Computed values

Crystal; Symmetry; System; Theory; Remark; Result
L12 Fe3Ga; Pm-3m; dilute Zr solute; r²SCAN; "it replaces Fe; with a chemical potential of -0.14 eV for the replaced atom"; heat of solution with respect to the pure elemental solute 0.91 eV
hexagonal WC; P-6m2; dilute Ni solute; r²SCAN; "it replaces W; with a chemical potential of -0.35 eV for the replaced atom"; heat of solution with respect to the pure elemental solute 3.17 eV
Sc3GaN; Pm-3m, No. 221; dilute substitutional O on the N site; r²SCAN; with a chemical potential of -4.81 eV for the replaced atom; heat of solution with respect to the pure elemental solute -6.68 eV
V5Se4; C2/m; dilute Rh solute; r²SCAN; "it replaces Se; with a chemical potential of -2.12 eV for the replaced atom"; heat of solution with respect to the pure elemental solute 0.97 eV
SrRh2Ge2; I4/mmm, No. 139; As at infinite dilution; r²SCAN; "it replaces Ge; with a chemical potential of -1.63 eV for the replaced atom"; heat of solution with respect to the pure elemental solute -1.80 eV
ScPdGe; P-62m; dilute B solute on Ge's site; r²SCAN; with a chemical potential of -1.11 eV for the replaced atom; heat of solution with respect to the pure elemental solute 0.26 eV
palladium (Pd); -; In at infinite dilution; r²SCAN; it replaces Pd; "heat of solution with respect to the pure elemental solute -1.99 eV; solution enthalpy at the solid solubility limit 0.09 eV; change in volume on solute incorporation 3.5 Å³ per solute atom"
Pt; Fm-3m; dilute P solute; r²SCAN; it replaces Pt; "heat of solution with respect to the pure elemental solute 0.35 eV; solution enthalpy at the solid solubility limit 1.91 eV; change in volume on solute incorporation -1.6 Å³ per solute atom; vacancy–solute binding energy at the most strongly binding neighbor site 1.09 eV"
211 MAX phase chromium aluminium carbide; -; Ge at infinite dilution; r²SCAN; "it replaces Al; with a chemical potential of -0.51 eV for the replaced atom"; heat of solution with respect to the pure elemental solute -0.08 eV
Ru3IrO8; Immm; dilute V solute; r²SCAN; "it replaces Ru; with a chemical potential of -1.38 eV for the replaced atom"; heat of solution with respect to the pure elemental solute -5.41 eV
gold (Au); -; Ni at infinite dilution; r²SCAN; it replaces Au; "heat of solution with respect to the pure elemental solute 0.47 eV; solution enthalpy at the solid solubility limit 0.47 eV; change in volume on solute incorporation -6.4 Å³ per solute atom; impurity moment μ_imp 0.3 Bohr magnetons"
NbVP; Pnma, No. 62; Ga at infinite dilution; r²SCAN; "it replaces P; with a chemical potential of -2.75 eV for the replaced atom"; heat of solution with respect to the pure elemental solute -1.10 eV
LuPt2Si; Pnma, No. 62; Sb at infinite dilution; r²SCAN; "it replaces Si; with a chemical potential of -1.17 eV for the replaced atom"; heat of solution with respect to the pure elemental solute 0.42 eV
B20 cobalt monosilicide; P213, No. 198; Ta at infinite dilution; r²SCAN; "it replaces Si; with a chemical potential of -0.96 eV for the replaced atom"; heat of solution with respect to the pure elemental solute 0.55 eV
oP10-chromium tetraboride; -; Pt at infinite dilution; r²SCAN; "it replaces Cr; with a chemical potential of -1.36 eV for the replaced atom"; heat of solution with respect to the pure elemental solute 2.24 eV
CrNiP; Pnma, No. 62; Mn at infinite dilution; r²SCAN; "it replaces Cr; with a chemical potential of -0.87 eV for the replaced atom"; heat of solution with respect to the pure elemental solute -0.99 eV
CrSi2-type niobium digermanide; -; Ga at infinite dilution; r²SCAN; "it replaces Ge; with a chemical potential of -0.07 eV for the replaced atom"; heat of solution with respect to the pure elemental solute -0.26 eV
rhombohedral molybdenum diboride; -; Zn at infinite dilution; r²SCAN; "it replaces Mo; with a chemical potential of -1.35 eV for the replaced atom"; heat of solution with respect to the pure elemental solute 1.37 eV
Tb4Sb3; I-43d, No. 220; Cu at infinite dilution; r2SCAN+rVV10; "it replaces Sb; with a chemical potential of -2.51 eV for the replaced atom"; heat of solution with respect to the pure elemental solute 0.31 eV
hexagonal tantalum disilicide; -; dilute substitutional B on the Si site; r²SCAN; with a chemical potential of -0.22 eV for the replaced atom; heat of solution with respect to the pure elemental solute 1.20 eV
tetragonal iron hemiboride; -; S at infinite dilution; r²SCAN; "it replaces B; with a chemical potential of -0.73 eV for the replaced atom"; heat of solution with respect to the pure elemental solute 0.93 eV
dinickel germanide (Ni2Ge); Pnma, No. 62; Y at infinite dilution; r²SCAN; "it replaces Ge; with a chemical potential of -0.4 eV for the replaced atom"; heat of solution with respect to the pure elemental solute 0.20 eV
hexagonal graphite (carbon); -; Co at infinite dilution; r2SCAN+rVV10; it replaces C; "heat of solution with respect to the pure elemental solute 4.91 eV; solution enthalpy at the solid solubility limit 4.91 eV; change in volume on solute incorporation 3.3 Å³ per solute atom; impurity moment μ_imp 0.2 Bohr magnetons"
CaAuBi; F-43m, No. 216; Mo at infinite dilution; r2SCAN+rVV10; "it replaces Ca; with a chemical potential of -2.34 eV for the replaced atom"; heat of solution with respect to the pure elemental solute 2.74 eV